First-principles data

When the reaction O-H* + MoO2Cl2 → O-MoO2Cl* + HCl at a full inhibitor layer of acetylacetone (enol) (bound by Hacac + OH* → C5H7O2* + H2O; 3.3 per nm²) on a-HfO₂ with a surface OH coverage of 6.7 per nm² (surface cell area 1.19 nm²) is calculated with optB88-vdW//r2SCAN+rVV10 (remark: not checked against measurements; one patch of a glass that a learned potential made), the ΔE, separated reactants → adsorbed products is -0.28 eV and the ΔEr for non-interacting reactants going to non-interacting products is 0.13 eV.
We ran r2SCAN+rVV10 on a surface Ru atom (bonded to 6 Al and 4 Ru, and to Mo of the adsorbate; 0.3 Å below the adsorbate-free surface's top heavy atom) beside intact adsorbed MoF6 on clean RuAl(110) slab (1.00 nm⁻² coverage) (remark: partly dissociated, with a bond stretched by over 18%; at best metastable, as a reacted form is lower) and found that its min. Ru-Al bond distance is 2.45 angstrom, its Ru-Al bond length (max) is 2.74 angstrom, its Ru-Ru bond length (min) is 2.66 angstrom, its d_max(Ru–Ru) is 2.99 angstrom and its surface–adsorbate Ru–Mo bond length is 2.30 angstrom.
When a Ga atom (bonded to 5 O; 3.86 Å from the defect) at an O vacancy holding two H (charge +2; as one H on metal and a hydroxyl; the missing O was bonded to 2 In, 1 Ga and 1 Zn; nearest metals Zn at 2.0 Å, Ga at 2.1 Å, In at 2.5 Å, In at 2.9 Å and Ga at 3.2 Å) in amorphous In-Ga-Zn-O (In:Ga:Zn = 1:2:1) is calculated with r²SCAN (remark: not checked against measurements; a learned potential made the glass; without the cell's charged background, about 0.2 eV higher per unit of positive charge; with the core hole its sign may differ), the Ga 1s BE shift (initial state only) vs. mean Ga BE of the defect-free film is 0.16 eV and the defect-induced initial-state shift in the Ga 1s binding energy of the same atom is -0.10 eV.
When a native C interstitial (Cᵢ) in cubic diamond (C) (charge +1, spin 1/2, about D2 symmetry, nucleus: C with 4 C at 1.52 to 1.55 Å, 2.45 Å from the atom with the most spin, mean of 4 alike) is calculated with DD-PBE0 on HSE06 geometries, the isotropic ¹³C hyperfine coupling constant is 4.87 MHz, the ¹³C anisotropic hyperfine parameter b (A∥ = a + 2b) is 0.77 MHz and the spin density integrated over the atom's Voronoi cell is 0.001 electrons.
We ran r²SCAN on a Zn atom (bonded to 4 O; 3.97 Å from the defect) at an O vacancy (charge +2; the missing O was bonded to 1 In and 2 Ga; nearest metals In at 2.5 Å, Ga at 2.6 Å, Ga at 2.8 Å, Zn at 3.3 Å and Zn at 3.3 Å) in underdense amorphous InGaZnO₄ of density 4.75 g/cm³ (remark: such values missed their lab check; a learned potential made the glass) and found that its zinc-67 quadrupolar coupling C_Q is 25.6 MHz and its electric field gradient asymmetry parameter is 0.44.
We ran RPBE//rev-vdW-DF2 on the bond scission of adsorbed SiH₂F that gives SiHF* and H* on rhodium (211) (remark: a bond is so stretched that an adsorbate may be little more than its pieces) and found that its Ea from the adsorbed reactant is 0.01 eV.
We ran r2SCAN+rVV10 on a free-standing (100) film of 6 cation layers cut from rutile (P42/mnm) SnO2 (in-plane lattice relaxed, with areas as cut, bare) (remark: not checked against measurements) and found that its average bond distance in metal layer 1 counting inward from the surface (mean of top and bottom) is 2.036 angstrom, its average bond distance in metal layer 2 counting inward from the surface (mean of top and bottom) is 2.055 angstrom and its average bond distance in metal layer 3 counting inward from the surface (mean of top and bottom) is 2.056 angstrom.
When As at the Al position (As_Al) in alpha-AlF₃ (each chemical potential set to the energy per atom of the pure element) is calculated with HSE (remark: not checked against measurements), the formation energy (EF = Eg/2) is 8.24 eV, the most stable charge state with the Fermi level at midgap is 0.00 e, the defect formation energy ΔHD,q (q = +2, EF = EV) is 0.54 eV, the defect formation energy ΔHD,q (q = 0, EF = EV) is 8.24 eV, the defect formation energy ΔHD,q (q = -1, EF = EV) is 16.95 eV and the defect formation energy ΔHD,q (q = -2, EF = EV) is 25.89 eV.
When the dissociation of HCN* into CN* and H* on N-terminated ε-TaN(101̄1) is calculated with optB88-vdW//rev-vdW-DF2 (remark: not checked against measurements), the surface reaction energy ΔE, each adsorbate in its own cell is -0.06 eV.
When the gas-phase reaction [GeI2]2 → 2 GeI2 is calculated with a collision-limit estimate on ωB97M(2)//PBE0-D3(BJ) (remark: not checked against measurements), the log10 of an upper bound on the high-pressure rate constant in s⁻¹ at 200 °C is 8.9, the log10 of an upper bound on the high-pressure rate constant in s⁻¹ at 300 °C is 10.7 and the log10 of an upper bound on the high-pressure rate constant in s⁻¹ at 400 °C is 11.9.
When the gas-phase reaction YCl3(C2H4) → YCl3 + C2H4 is calculated with a collision-limit estimate on ωB97M(2)//PBE0-D3(BJ) (remark: not checked against measurements), the log10 of an upper bound on the high-pressure rate constant in s⁻¹ at 200 °C is 8.0, the log10 of an upper bound on the high-pressure rate constant in s⁻¹ at 300 °C is 9.5 and the log10 of an upper bound on the high-pressure rate constant in s⁻¹ at 400 °C is 10.5.
We ran HSE on Ge at the Hf position (Ge_Hf) in HfZrO₄ [Pc, monoclinic] (polar orthorhombic phase, Hf and Zr in alternate (001) planes, charge -1, spin 1/2, about C1 symmetry, nucleus: Zr with 7 O at 2.06 to 2.29 Å, 3.45 Å from the atom with the most spin) (remark: this charge is never the stable one) and found that its spin density integrated over the atom's Voronoi cell is 0.003 electrons, its atomic s spin population ρs (PAW sphere) is 0.001 electrons and its Nd↑ − Nd↓ in the atom's PAW sphere is 0.002 electrons.
When dissociative electron attachment to gas-phase SbHCl₂ yielding SbCl₂⁻ + H is calculated with B2GP-PLYP-D3(BJ)//ωB97X-D3(BJ) (remark: not checked against measurements; a ground state's spin is unsure), the thermodynamic threshold (T = 0 K) is 0.68 eV.
We ran LAK on r2SCAN geometries on an O atom (bonded to 3 In; 3.28 Å from the defect) at interstitial H (charge +1; as a hydroxyl; nearest metals In at 2.6 Å, In at 2.7 Å, In at 2.7 Å, In at 2.8 Å and In at 3.0 Å) in In-Zn-O in the amorphous phase (In:Zn at. ratio 5:1) (remark: such values missed their lab check; a learned potential made the glass) and found that its ¹⁷O quadrupolar coupling constant C_Q is 5.18 MHz.
When gaseous Ni(CNMe) (name: (methyl isocyanide)nickel) is calculated with ωB97X-D3(BJ), the zero-point energy EZP is 1.286 eV, the lowest harmonic vibrational frequency is 98 cm⁻¹ and the highest harmonic vibrational frequency is 3146 cm⁻¹.
When polar orthorhombic (Pca21) ZrO2 with Te on 12.5% of the cation sites (stress-free, one quasi-random Zr28Te4O64 cell, lowest unconstrained path found for polarization reversal in 32 formula units) is calculated with r2SCAN+rVV10 (remark: not checked against measurements), the ferroelectric switching energy barrier is 54.9 meV per formula unit.